Q: What does HSE06 ΔSCF on r2SCAN+rVV10 geometries give for a surface Ge atom (bonded to 3 Ge, and to N of the adsorbate; 0.5 Å below the adsorbate-free surface's top heavy atom; one of 2 alike) beside the adsorbed product of the step Ti(NMe2)4 → Ti(NMe2)3* + NMe2* on p(2×2) asymmetric-dimer reconstruction of clean Ge(100) (coverage 0.78 per nm²) (remark: its lab check passed, but had no case like this; a 3p hole stands in for the 3d one; the product may have lower forms)?
A: The Ge 3d5/2 core-level binding energy (CLBE, from the surface's pre-adsorption vacuum level, aligned to one measured peak) is 33.93 eV and the Ge 3d5/2 binding energy shift relative to the substrate peak is 0.10 eV.

Task: estimate the PBEsol ΔSCF on r2SCAN+rVV10 geometries result for a Ge atom (in GeI2; bonded to 2 I, and to 2 O of the surface) of the adsorbed product of the step O-H* + O-GeI3* → (O)2GeI2* + HI (earlier: GeI4 binds at O-H and loses I as HI) on a-SiO<sub>2</sub> (4.1 OH/nm²) (coverage 0.69 per nm²) (remark: its lab check passed, but had no case like this; one small patch, and a learned potential made the glass; the surface is metastable, as it has a lower form; a 3p hole stands in for the 3d one; the product may have lower forms).
Answer: Ge 3d5/2 core-level binding energy (CLBE, from the surface's pre-adsorption vacuum level, aligned to one measured peak) 38.12 eV